Compound	Symmetry	Theory	Calculated E_gap [eV]
Ca3CoN3	Cmcm	hybrid DFT (HSE06)	1.29
AlCoSc	P-62m	DFT (r2SCAN)	0.00